Simulation summary

LuTe (No. 129); PBEsol (remark: doubtful); intrinsic resistivity at 300 K: 36.9 micro-ohm cm
WTiPd$_4$ (No. 123); r2SCAN; intrinsic resistivity at 300 K: 22.7 micro-ohm cm
Mg$_3$Rh$_2$PtIn$_3$ (No. 189); r2SCAN; intrinsic resistivity at 300 K: 19.5 micro-ohm cm
CaIr$_2$SiGe (No. 107); r2SCAN; intrinsic resistivity at 300 K: 13.4 micro-ohm cm
CoGe$_2$ (No. 225); r2SCAN; intrinsic resistivity at 300 K: 18.8 micro-ohm cm; vs measured: CoGe2 (phase not stated): resistivity = 35 μΩ cm
9R Cu; PBEsol; intrinsic resistivity at 300 K: 1.9 micro-ohm cm; vs measured: Cu (fcc, Fm-3m): resistivity = 1.72 μΩ cm (293 K)
NiAs-type AlAs (P63/mmc); r2SCAN; intrinsic resistivity at 300 K: 38.5 micro-ohm cm
TaTi$_2$MoCo$_2$ (No. 42); r2SCAN; intrinsic resistivity at 300 K: 106.5 micro-ohm cm
Lu2NS (R3m); PBEsol; intrinsic resistivity at 300 K: 29.7 micro-ohm cm
PtRh (No. 166); r2SCAN; intrinsic resistivity at 300 K: 8.0 micro-ohm cm
Mg3TaRh4 (R-3m); r2SCAN; intrinsic resistivity at 300 K: 9.7 micro-ohm cm
TiVInC (P63mc); PBEsol; intrinsic resistivity at 300 K: 39.9 micro-ohm cm
TiZn (No. 51), lattice fixed to that of TiAl; PBEsol; intrinsic resistivity at 300 K: 40.6 micro-ohm cm
AgCuSi (No. 216); PBEsol; intrinsic resistivity at 300 K: 6.6 micro-ohm cm
MgLu$_2$Ag (No. 225); r2SCAN (remark: doubtful: two programs disagree under PBEsol); intrinsic resistivity at 300 K: 24.5 micro-ohm cm
Sc$_3$Ir$_2$In$_3$ (No. 189), lattice fixed to that of Ti$_3$Ir$_2$In$_3$; PBEsol; intrinsic resistivity at 300 K: 23.4 micro-ohm cm
Y$_3$IrCu$_2$Al$_3$ (No. 189); r2SCAN; intrinsic resistivity at 300 K: 94.9 micro-ohm cm
ε-Fe2N-type V$_2$C; r2SCAN; intrinsic resistivity at 300 K: 36.7 micro-ohm cm
Hf$_3$ZrCN$_3$ (No. 71); PBEsol; intrinsic resistivity at 300 K: 11.7 micro-ohm cm
CaLaIrGa (Amm2); r2SCAN; intrinsic resistivity at 300 K: 58.6 micro-ohm cm
CaYPt2 (P4/mmm); r2SCAN; intrinsic resistivity at 300 K: 6.8 micro-ohm cm
MgAuAgIn (No. 216), lattice fixed to that of MgIrAgIn; PBEsol; intrinsic resistivity at 300 K: 5.8 micro-ohm cm
TaTiGe (No. 69); r2SCAN; intrinsic resistivity at 300 K: 33.7 micro-ohm cm
Hf3CN2 (Immm), on the lattice of Ti3CN2; PBEsol; intrinsic resistivity at 300 K: 5.7 micro-ohm cm
TaNbSi$_3$C$_5$ (No. 156); r2SCAN; intrinsic resistivity at 300 K: 167.1 micro-ohm cm
BaSrZnAg (No. 216); PBEsol; intrinsic resistivity at 300 K: 31.9 micro-ohm cm
Ru3Rh2Al5 (P2/m), on the lattice of Ru3Ni2Al5; r2SCAN; intrinsic resistivity at 300 K: 7.9 micro-ohm cm
Pd$_7$Al (No. 225), lattice fixed to that of Ag$_7$Al; PBEsol; intrinsic resistivity at 300 K: 34.6 micro-ohm cm
Ta3Nb (Cmcm); PBEsol; intrinsic resistivity at 300 K: 17.7 micro-ohm cm
HfZrCN (No. 187); PBEsol; intrinsic resistivity at 300 K: 25.7 micro-ohm cm
TiVAlN (No. 187), lattice fixed to that of TiTaAlN; r2SCAN; intrinsic resistivity at 300 K: 68.2 micro-ohm cm
SrTiPd$_2$Al (No. 119), lattice fixed to that of SrScPd$_2$Al; r2SCAN; intrinsic resistivity at 300 K: 112.5 micro-ohm cm